Simulation summary

- gas-phase formation of a rearranged OAc⁺ ion via e⁻ + ZrCl₃(OAc) → ZrCl₃ + OAc⁺ + 2e⁻: B2GP-PLYP-D3(BJ)//ωB97X-D3(BJ) (remark: not checked against measurements) thermodynamic energy threshold E_thr at 0 K 12.99 eV
- amorphous In-Ga-Zn oxide (In:Ga:Zn = 3:1:1), In atom (bonded to 6 O; 3.71 Å from the defect) at an O vacancy (charge 0; the missing O was bonded to 2 In and 1 Ga; nearest metals Ga at 1.6 Å, In at 1.9 Å, In at 2.6 Å, In at 3.5 Å and In at 3.7 Å): LAK on r2SCAN geometries (remark: such values missed their lab check, which had only other elements; a learned potential made the glass; it may ionize in a larger cell) ¹¹⁵In quadrupolar coupling constant C_Q -240 MHz
- scission of surface-bound CH₂CCC into surface-bound CH₂C and C2 on the Co/Si termination of CoSi(100): harmonic transition-state theory on optB88-vdW//rev-vdW-DF2 (remark: the same calculation in rev-vdW-DF2 missed its lab check on barriers) log10 of the rate constant of the forward reaction in s⁻¹ at 200 °C 0.6, log10 of the rate constant of the forward reaction in s⁻¹ at 300 °C 2.8, log10 of the rate constant of the forward reaction in s⁻¹ at 400 °C 4.4, log10 of the backward rate constant in site⁻¹ s⁻¹ at 300 °C and unit coverages 8.0
- pristine rhodium (111) substrate, surface Rh atom (bonded to 9 Rh, and to N and 3 Si of the adsorbate; level with the adsorbate-free surface's top heavy atom) beside reacted trisilylamine (split into H3NSi3 (on Rh) and 6 × H (on Rh)), at a coverage of 1.01/nm²: r2SCAN+rVV10 (remark: other products may be lower) shortest Rh–Rh bond length 2.64 Å, maximum Rh–Rh bond length 2.70 Å, Rh–N(ads) bond length 2.20 Å, Rh–Si(ads) bond length 2.61 Å
- regular Si-Si bond with added N near the interface of nitrided SiO2 on Si(001), d_int = 1.2 Å (in Si, from interface #1): hybrid DFT (HSE06) (remark: one site in one model; this method missed its lab check) a_iso (14N, atom with the most spin, q = 0) 13.5 MHz
- amorphous Ta2O5 with 4.7 OH per nm², reaction O-[C3H9Si]* + MoO2Cl2 → O-MoOCl2(O[C3H9Si])* at a full inhibitor layer of (dimethylamino)trimethylsilane (bound by SiMe3(NMe2) + H* → SiC3H9* + C2H7N; 3.9 per nm²), 1.27 nm² cell, gas at 10 Pa: transition-state theory on rev-vdW-DF2//r2SCAN+rVV10 (remark: not checked against measurements; one patch of a glass that a learned potential made; the product can fall back, so it assumes a further step that takes 1 s; the slab has a lower form; with estimated vibrations) log10 of the net turnover frequency in s⁻¹ at 250 °C, neglecting competing reactions -22.2, log10 of the net turnover frequency in s⁻¹ at 400 °C, neglecting competing reactions -19.3, log10 of the net turnover frequency in s⁻¹ at 550 °C, neglecting competing reactions -18.4
- clean (111) surface of copper, reaction Ru(EtCp)2 → Ru(EtCp)* + EtCp* (Ru(EtCp)2 = bis(ethylcyclopentadienyl)ruthenium) at a full inhibitor layer of CF3COOH (bound by CF3COOH → C2O2F3* + ½ H2; 6.1 per nm²), less one molecule per cell,, supercell area 1.48 nm², p_gas = 10 Pa: transition-state theory on optB88-vdW//r2SCAN+rVV10 (remark: not checked against measurements; a surface atom is drawn up, over an unknown barrier; from a constrained structure, not a true saddle; the adsorbed precursor is ionized, so this holds only at about one per cell; the final products' energy is unknown; the inhibitors move aside, over an unknown barrier; with estimated vibrations) log10 of the net turnover frequency in s⁻¹ at 150 °C, neglecting competing reactions -32.8, log10 of the net turnover frequency in s⁻¹ at 250 °C, neglecting competing reactions -25.6, log10 of the net turnover frequency in s⁻¹ at 350 °C, neglecting competing reactions -21.5
- amorphous indium-zinc oxide (1:1 In:Zn), Zn atom (bonded to 4 O; 3.90 Å from the defect) at interstitial H (charge -1; as a hydroxyl; nearest metals Zn at 2.7 Å, In at 2.7 Å, In at 2.8 Å, Zn at 2.8 Å and In at 3.0 Å): DFT (r2SCAN) (remark: not checked against measurements; a learned potential made the glass; it may ionize in a larger cell; metals trap two of the electrons, and in HSE06 such forms are almost never as stable as charge +1; includes a lasting rearrangement of the glass; without the cell's charged background, about 0.2 eV higher per unit of positive charge; with the core hole its sign may differ) Zn 1s binding energy shift without final-state effects, relative to the Zn average in the defect-free film 0.13 eV, Zn 1s binding energy shift without final-state effects, relative to the same atom in the absence of the defect 0.14 eV
- a-TiO₂ slab with 4.1 surface OH per nm², butylphosphonic acid adsorbed, 1.46 nm² of surface per supercell: transition-state theory on optB88-vdW//r2SCAN+rVV10 (remark: not checked against measurements; one patch of a glass that a learned potential made) Arrhenius parameter E_a of molecular desorption at 250 °C 2.15 eV, log10(k_des/s⁻¹) for molecular desorption at 150 °C -4.6, log10(k_des/s⁻¹) for molecular desorption at 250 °C 0.4, log10(k_des/s⁻¹) for molecular desorption at 350 °C 3.7, log10(k_des/s⁻¹) for molecular desorption at 450 °C 6.1
- an isolated pair of neutral Si and S atoms, lowest electronic state found, relative to the separate atoms: scalar-relativistic PBE0 (remark: not checked against measurements) interaction energy at a separation of 0.125 Å 11283.4 eV, interaction energy at a separation of 0.15 Å 8263.1 eV, interaction energy at a separation of 0.2 Å 4796.4 eV, interaction energy at a separation of 0.25 Å 3014.0 eV, interaction energy at a separation of 0.3 Å 2030.4 eV, interaction energy at a separation of 0.35 Å 1456.0 eV
- glassy Ga₂O₃, Ga atom (neighbours O at 1.83, 1.84 and 1.85 Å; H at 1.61 Å; nearest metal Ga at 2.91 Å; 1.61 Å from the defect) at an O vacancy holding one H (charge +1; as H on metal; the missing O was bonded to 3 Ga; nearest metals Ga at 1.7 Å, Ga at 1.9 Å, Ga at 2.1 Å, Ga at 3.3 Å and Ga at 3.4 Å): DFT (r2SCAN) (remark: not checked against measurements; a learned potential made the glass; without the cell's charged background, about 0.2 eV higher per unit of positive charge; with the core hole its sign may differ) Ga 1s binding energy shift without final-state effects, relative to the Ga average in the defect-free film 0.30 eV, Ga 1s binding energy shift without final-state effects, relative to the same atom in the absence of the defect 0.04 eV
- bcc Mo(110) / 44.3 O atoms per nm² / bcc W(110) junction, bottom → top, ε_max = 0.3%, close-packed rows ∥: PBEsol + Landauer transport (remark: the same calculation in r2SCAN missed its lab check on sharp joins of pure metals; an idealized interface; its magnetic state is unsure; a lower structure may exist) resistance–area product (RA) 6.70 fΩ m², 1 − T̄ for electrons incident from the lower Mo (T̄ = mean transmission probability) 89.1 %, average reflection probability R for electrons incident from the upper W side 85.3 %, Landauer conductance per unit area 0.1301 ×10¹⁵ S/m²
- bimolecular gas-phase insertion step SiF₂ + CuCl → Cu(SiClF₂): ωB97X-D3(BJ) internuclear distance R(Cu-Cl) of the ruptured bond in the reaction product 3.59 Å, Mayer bond order (MBO) of the cleaved Cu–Cl bond in the product 0.04, new Cu–Si bond length in the product 2.24 Å, Mayer bond order of the new Cu-Si bond in the product 1.05, new Si–Cl bond length in the product 2.06 Å, Mayer bond order of the new Si-Cl bond in the product 1.14
- tetragonal Hf₀.₅Zr₀.₅O₂ (P42/nmc), epitaxially strained to the (101) plane of the polar phase at -2% biaxial strain, in its own lowest-energy orientation, single Hf₁₆Zr₁₆O₆₄ SQS: DFT-LDA (remark: not checked against measurements) average ion-clamped dielectric constant ε_∞ 5.41
- N₂H₄* + O* → NH₂NH* + OH* step on the (111) surface of Mo: rev-vdW-DF2 (remark: this method missed its lab check) E_a relative to separately adsorbed reactants 0.10 eV
- single Ni atom on freestanding monolayer 1H-MoS₂ with a V_Mo defect, at the site where it adsorbs: r2SCAN+rVV10 Bader charge on the Ni atom 0.59 e, m_Hirshfeld(Ni) 0.00 μ_B, N↑ − N↓ 0 μ_B, r_min(Ni–S) 2.20 Å, r_min(Ni–Mo) 2.78 Å
- F in place of O at the 180° domain wall on (100) in tetragonal PbTiO3, with a and b clamped to SrTiO3, charge +1, defect at (0, 0.5, 0.5) of the non-polar parent's cell, one defect per 65 Å² of wall: HSE06 on r2SCAN+rVV10 geometries (remark: not checked against measurements; uncorrected for its images' field, which can attract the wall) defect–wall interaction energy, with attraction counted as positive 0.102 eV, energy difference between the two domains (absolute value) 0.001 eV
- amorphous SiO2 with 4.1 OH per nm², band of the O-H stretch of hydrogen-bonded OH bonded to Si (one mode per cell) at the reacting site after the step O-H* + O-SiMe2(NMe2)* → (O)2SiMe2* + HNMe2 (earlier: SiMe2(NMe2)2 binds at O-H and loses NMe2 as HNMe2), 1.5 nm² cell: rev-vdW-DF2 (remark: one small patch, and a learned potential made the glass; the product may have lower forms) mean length of the bonds involved in the stretch 0.986 Å
- elementary step MoO(NH)(OH)Cl₂* → MoO(OH)Cl₂* + NH* on the Mo/N termination of β-Mo₂N(001): harmonic transition-state theory on rev-vdW-DF2 (remark: this method missed its lab check on barriers; a lower path, on which other bonds change too, may exist; a much lower path may exist) log10 of the rate constant of the forward reaction in s⁻¹ at 200 °C -1.3, log10 of the rate constant of the forward reaction in s⁻¹ at 300 °C 1.4, log10 of the rate constant of the forward reaction in s⁻¹ at 400 °C 3.3, log10 of the backward rate constant in site⁻¹ s⁻¹ at 300 °C and unit coverages -5.4
- N migration toward the Al-terminated (110) face of Al₃Ta from below, initial state: most stable subsurface site down to 2.15 Å, final state: most stable surface site, 1.4 N atoms nm⁻²: RPBE + harmonic transition-state theory on rescaled rev-vdW-DF2 geometries and vibrations (remark: not checked against measurements; a lower route may have been missed) decadic logarithm of the 200 °C rate coefficient in s⁻¹ 4.5, decadic logarithm of the 300 °C rate coefficient in s⁻¹ 5.9, decadic logarithm of the 400 °C rate coefficient in s⁻¹ 6.9
- Ru (P6₃/mmc), self-supporting film (orientation (101̄0), thickness 0.47 nm), 4 atomic layers, both surfaces Ru-terminated and cleaved 0.78 Å above the next layer, T = 300 K, transport along [0001]: PBEsol + non-self-consistent spin-orbit coupling on rescaled r2SCAN geometries (remark: not checked against measurements) ballistic-limit G/W 10.8 G₀/nm, conductance per unit cross-section in the ballistic limit 1.79 ×10¹⁵ S/m², (G_bal/A)/(G_bal/A)_bulk 1.08, (σ/τ)/(σ/τ)_bulk at equal constant τ 0.684
- otherwise H-covered 4H-SiC(000-1) with bilayer steps, reaction H(g) + CH3* → CH2* + H2(g) (abstraction by a radical) at a surface Si atom at a step's edge, a neighbouring Si bears H, 2.62 nm² cell: transition-state theory on r2SCAN+rVV10 (remark: this method missed its lab check on barriers; a barrierless path may exist) log rate (base 10, s⁻¹ per free site) with the gas at 1 Torr as the initial state, at 1100 °C 5.2, log rate (base 10, s⁻¹ per free site) with the gas at 1 Torr as the initial state, at 1350 °C 5.3, log rate (base 10, s⁻¹ per free site) with the gas at 1 Torr as the initial state, at 1600 °C 5.3
- gas-phase reaction Zn(acac)2 → Zn(acac) + acac, acac: acetylacetonato: ωB97M(2)//PBE0-D3(BJ) (remark: not checked against measurements) bond dissociation energy at 298 K (as an enthalpy) 420.2 kJ/mol
- hexagonal La₂O₃, vacancy on the oxygen sublattice, charge -2, spin 1, on the O site with 4 La at a mean 2.39 Å, about C3v symmetry, nucleus: La with 7 O at 2.36 to 2.78 Å, 5.43 Å from the atom with the most spin, mean of 3 alike: hybrid DFT (HSE06) (remark: hardly checked against measurements for such a metal; the orbital term is left out, and may be large; the isotropic part lacks core polarization) principal ¹³⁹La hyperfine coupling of smallest magnitude -5.52 MHz, lanthanum-139 principal hyperfine constant A_2 (second largest in magnitude) -8.66 MHz, eigenvalue of the ¹³⁹La hyperfine interaction tensor with the largest absolute value -9.13 MHz